One NH3 molecule in amorphous SiO2 (at one cell's lowest site, centred 2.29 Å from the nearest atom of the undisturbed glass, closest contact H to O 1.88 Å) was studied in PBE0-D3(BJ) on r²SCAN+rVV10 geometries (remark: not checked against measurements; a learned potential made the glass), where its dissolution energy (referenced to the free gas, negative if favorable) equals -0.50 eV.
Brittle cleavage along a (111) sheet of Pb solutes occupying Cu lattice sites in cubic Cu (copper) (space group Fm-3m) (Pb coverage 4.52 atoms nm⁻² or 1 per 4 primitive 1×1 cells, no net cell charge, cleavage through a 2.06 Å interlayer gap) was studied in RPBE on rescaled r²SCAN geometries (remark: not checked against measurements), where its ideal work of separation to form two relaxed surfaces equals 0.751 J m⁻².
the reaction Co(CH2CHCH2)* → Co* + CH2CHCH2* on Co/Si-terminated CoSi(100) precovered with 8.5 SiCl per nm² (surface cell area 1.17 nm²) was studied in rev-vdW-DF2 (remark: this method missed its lab check on clean surfaces' barriers; the search may have missed a lower arrangement of the layer; a lower path may have been missed; no saddle, and the path may rise further), where its E_a along the proposed path (from the adsorbed reactant) equals 0.61 eV.
Al at the Σ3 CSL twist boundary on the (110) plane of bcc Mo (substitutional at Mo site, 2.37 solute atoms/nm²) was studied in LAK + Landauer transport (remark: the same calculation in r2SCAN missed its lab check on pure metals' clean boundaries; the solute hardly binds there; the solute's site lies off the boundary plane; may not be converged), where its increase in resistance-area product over the clean boundary equals 0.217 fΩ m², its resistance-area product equals 1.01 fΩ m², its electron reflection coefficient R (mean) equals 52.9 % and its Landauer conductance per unit cross-sectional area equals 0.5241 ×10¹⁵ S/m².
Within rev-vdW-DF2, the fragmentation of surface-bound CH3NH2 into CH3 and NH2 adsorbates on ZrSi2(021) (Si as the terminating layer, unit cell edges c < a < b) (remark: this method missed its lab check) is found to have an activation energy from the adsorbed reactant of 1.47 eV and an E_TS relative to the gas-phase reactant of 0.39 eV.
Within DFT-r2SCAN, wurtzite GaN with Be on 16.7% of the cation sites and Si on 16.7% of the cation sites (stress-free, one quasi-random Ga32Be8Si8N48 cell) (remark: not checked against measurements) is found to have a κ_⊥ (static, perpendicular to c, fixed strain) of 10.04 and an ε_33^S (static) of 10.93.
Within DFT (LDA), Pca2₁ HfO2 ((101)-oriented film under +2% epitaxial (biaxial) strain, coherent polarization switching through the tetragonal phase) (remark: the same calculation in r2SCAN+rVV10 missed its lab check; real films switch at far lower fields) is found to have a homogeneous-switching coercive field from the path's steepest slope, forward of 15.6 MV/cm and an intrinsic coercive field from the maximum slope of the switching path, backward of 15.6 MV/cm.
the gas-phase reaction In(OMe)3 + NH3 → In(NH2)(OMe)2 + MeOH was studied in transition-state theory on CCSD(T)//PBE0-D3(BJ) (remark: not checked against measurements; the saddle lies below the separated products; the reactants first form a complex; the barrier from the reactants' complex may be much higher), where its log10(k_obs/s⁻¹) under pseudo-first-order conditions, 100 Pa co-reactant, 200 °C equals 6.8, its log10(k_obs/s⁻¹) under pseudo-first-order conditions, 100 Pa co-reactant, 300 °C equals 6.1 and its log10(k_obs/s⁻¹) under pseudo-first-order conditions, 100 Pa co-reactant, 400 °C equals 5.6.
the gas-phase reaction BH(NMe2)2 → BH(NMe2) + NMe2 was studied in ωB97M(2)//PBE0-D3(BJ) (remark: not checked against measurements), where its bond strength as the dissociation enthalpy at T = 298 K equals 474.5 kJ/mol.
Within RPBE//rev-vdW-DF2, Ta(HF)NF3 adsorbed on (10-11)-oriented ε-TaN terminated by nitrogen atoms (remark: the same calculation in rev-vdW-DF2 missed its lab check; some starts fell apart, so it may be short-lived) is found to have a ΔE_form (ref. Ta(s), HF(g), NH3(g), H2(g)) of -6.08 eV.
Within ωB97X-D3(BJ), gaseous SiH2(C2H4)⁻ (doublet, rearranged, anion of: (ethylene)dihydridosilicon) (remark: the ion is at best metastable) is found to have a minimum interatomic separation between Si and H of 1.537 Å and a minimum interatomic separation between Si and C of 1.998 Å.
Within rev-vdW-DF2, chd adsorbed on Si-terminated Mo3Si(110) (chd: 1,3-cyclohexadiene) is found to have a closest C(ads)–Si(surf) contact of 1.95 Å and a maximum C-C bond length within the adsorbate of 1.54 Å.